When SiO2 (P41212) (α-cristobalite structure, in shear on (011) along [100], other stresses relaxed) is calculated with r2SCAN (remark: past the first instability in r2SCAN), the deformation energy (49% strain in shear) is 377.7 meV per atom, the deformation energy (50.7% strain in shear) is 408.1 meV per atom, the deformation energy (52.5% strain in shear) is 442.6 meV per atom and the deformation energy (56% strain in shear) is 563.9 meV per atom. We ran r2SCAN on the ruthenium silicide RuSi (Pm-3m, #221) (triaxial tension, σ<sub>1</sub> = σ<sub>2</sub> = σ<sub>3</sub>) (remark: past the first instability in r2SCAN) and found that its strain energy at 18% mean linear strain is 1657.3 meV per atom. When intermetallic TaAl<sub>3</sub> (I4/mmm, #139) (D0₂₂ structure, uniaxial strain (not stress) normal to (001), lateral lattice constrained) is calculated with r2SCAN (remark: past the first instability in r2SCAN), the energy relative to the unstrained structure at 18% tensile strain is 336.7 meV per atom, the energy relative to the unstrained structure at 21% tensile strain is 429.2 meV per atom, the energy relative to the unstrained structure at 24% tensile strain is 523.9 meV per atom, the energy relative to the unstrained structure at 27% tensile strain is 618.9 meV per atom and the energy relative to the unstrained structure at 30% tensile strain is 712.3 meV per atom. When Sb<sub>2</sub>Te<sub>3</sub> (R-3m, #166) (tetradymite structure, uniaxial tensile stress along [10-10]) is calculated with r²SCAN+rVV10 (remark: past the first instability in r2SCAN+rVV10), the energy relative to the unstrained structure at 20% tensile strain is 141.3 meV per atom, the energy relative to the unstrained structure at 22.5% tensile strain is 167.9 meV per atom, the energy relative to the unstrained structure at 23.5% tensile strain is 179.2 meV per atom, the energy relative to the unstrained structure at 25% tensile strain is 194.8 meV per atom and the energy relative to the unstrained structure at 27.5% tensile strain is 220.5 meV per atom. We ran r2SCAN on ZrO2 (Pca21) (polar orthorhombic structure, axes b < c < a, in shear on (001) along [100], other stresses relaxed) and found that its deformation energy (1.4% strain in shear) is 0.6 meV per atom, its deformation energy (3.5% strain in shear) is 3.6 meV per atom, its deformation energy (5.2% strain in shear) is 7.9 meV per atom, its deformation energy (6.1% strain in shear) is 10.5 meV per atom, its deformation energy (6.5% strain in shear) is 11.8 meV per atom and its deformation energy (7% strain in shear) is 13.2 meV per atom. When the gallium oxide Ga<sub>2</sub>O<sub>3</sub> (R-3c, #167) (corundum structure, uniaxial tension along [2-1-10], all other stress components relaxed) is calculated with r2SCAN (remark: past the first instability in r2SCAN), the energy relative to the unstrained structure at 11.6% tensile strain is 102.0 meV per atom, the energy relative to the unstrained structure at 12.1% tensile strain is 108.4 meV per atom, the energy relative to the unstrained structure at 12.5% tensile strain is 114.6 meV per atom, the energy relative to the unstrained structure at 13.1% tensile strain is 123.6 meV per atom, the energy relative to the unstrained structure at 13.8% tensile strain is 131.9 meV per atom and the energy relative to the unstrained structure at 15% tensile strain is 147.2 meV per atom. When an ordered alloy with P on 1 of 8 N sites in TiN (Fm-3m) (neutral Ti8N7P cell of symmetry Fm-3m, in tension along [100], other stresses relaxed) is calculated with r2SCAN, the energy relative to the unstrained structure at 15% tensile strain is 201.5 meV per atom, the energy relative to the unstrained structure at 17.5% tensile strain is 247.5 meV per atom and the energy relative to the unstrained structure at 20% tensile strain is 292.7 meV per atom. We ran r2SCAN on intermetallic VAl<sub>3</sub> (I4/mmm, #139) (D022 structure, shear on the (010) plane in the [100] direction, remaining stresses relaxed to zero) and found that its deformation energy (1.4% strain in shear) is 1.3 meV per atom, its deformation energy (3.5% strain in shear) is 8.2 meV per atom, its deformation energy (7% strain in shear) is 32.4 meV per atom, its deformation energy (10.5% strain in shear) is 71.6 meV per atom, its deformation energy (14% strain in shear) is 124.2 meV per atom and its deformation energy (17.5% strain in shear) is 188.2 meV per atom. We ran r2SCAN on the aluminum nitride AlN (F-43m, #216) (under (111)[-1-12] shear, all other stress components relaxed) and found that its deformation energy (1.4% strain in shear) is 0.6 meV per atom, its deformation energy (3.5% strain in shear) is 3.9 meV per atom, its deformation energy (7% strain in shear) is 16.5 meV per atom, its deformation energy (10.5% strain in shear) is 39.0 meV per atom, its deformation energy (14% strain in shear) is 72.2 meV per atom and its deformation energy (17.5% strain in shear) is 116.9 meV per atom. We ran r2SCAN on an ordered alloy with Zn on 1 of 16 Ru sites in Ru (P63/mmc) (neutral Ru15Zn cell of symmetry P-6m2, in tension along [0001], other stresses relaxed) (remark: run without spin, though a magnetic state lies lower at the highest stress) and found that its energy relative to the unstrained structure at 1% tensile strain is 2.0 meV per atom, its energy relative to the unstrained structure at 2.5% tensile strain is 12.2 meV per atom, its energy relative to the unstrained structure at 5% tensile strain is 46.2 meV per atom, its energy relative to the unstrained structure at 7.5% tensile strain is 96.8 meV per atom, its energy relative to the unstrained structure at 10% tensile strain is 157.3 meV per atom and its energy relative to the unstrained structure at 12.5% tensile strain is 220.2 meV per atom. We ran r2SCAN on Be (P6<sub>3</sub>/mmc, #194) (under (0001)[2-1-10] shear, all other stress components relaxed) and found that its deformation energy (1.4% strain in shear) is 0.8 meV per atom, its deformation energy (3.5% strain in shear) is 5.3 meV per atom, its deformation energy (7% strain in shear) is 20.6 meV per atom, its deformation energy (10.5% strain in shear) is 44.9 meV per atom, its deformation energy (14% strain in shear) is 76.0 meV per atom and its deformation energy (15.8% strain in shear) is 93.2 meV per atom. When BN (P6<sub>3</sub>mc, #186) (hexagonal wurtzite, tensile loading parallel to [10-10], cell otherwise free to deform) is calculated with r2SCAN, the energy relative to the unstrained structure at 1% tensile strain is 1.7 meV per atom, the energy relative to the unstrained structure at 2.5% tensile strain is 10.4 meV per atom, the energy relative to the unstrained structure at 5% tensile strain is 39.6 meV per atom, the energy relative to the unstrained structure at 7.5% tensile strain is 84.2 meV per atom, the energy relative to the unstrained structure at 8.8% tensile strain is 110.9 meV per atom and the energy relative to the unstrained structure at 10% tensile strain is 139.7 meV per atom. We ran r2SCAN on In2O3 (Ia-3) (bixbyite-type structure, in tension along [111], other stresses relaxed) and found that its energy relative to the unstrained structure at 13.3% tensile strain is 96.8 meV per atom, its energy relative to the unstrained structure at 15% tensile strain is 115.7 meV per atom and its energy relative to the unstrained structure at 17.5% tensile strain is 142.2 meV per atom. When SiC (F-43m, #216) (isotropic in-plane tensile strain, (111) orientation, out-of-plane lattice spacing optimized) is calculated with r2SCAN, the strain energy at 24% biaxial strain is 1260.7 meV per atom and the strain energy at 26% biaxial strain is 1406.0 meV per atom. When Ge<sub>3</sub>N<sub>4</sub> (P6<sub>3</sub>/m, #176) (β-Si<sub>3</sub>N<sub>4</sub>-type phase, tensile loading in the [10-10] direction, all other stresses zero) is calculated with r2SCAN, the energy relative to the unstrained structure at 1% tensile strain is 0.7 meV per atom, the energy relative to the unstrained structure at 2.5% tensile strain is 5.2 meV per atom, the energy relative to the unstrained structure at 5% tensile strain is 21.9 meV per atom, the energy relative to the unstrained structure at 7.5% tensile strain is 49.5 meV per atom, the energy relative to the unstrained structure at 10% tensile strain is 88.1 meV per atom and the energy relative to the unstrained structure at 12.5% tensile strain is 136.7 meV per atom. We ran r2SCAN on intermetallic AuSn (P6<sub>3</sub>/mmc, #194) (NiAs-type, (0001)[1-100] shear, other stress components relaxed) and found that its deformation energy (1.4% strain in shear) is 0.4 meV per atom, its deformation energy (3.5% strain in shear) is 2.4 meV per atom, its deformation energy (7% strain in shear) is 9.2 meV per atom, its deformation energy (10.5% strain in shear) is 19.7 meV per atom, its deformation energy (12.2% strain in shear) is 26.2 meV per atom and its deformation energy (13% strain in shear) is 29.3 meV per atom.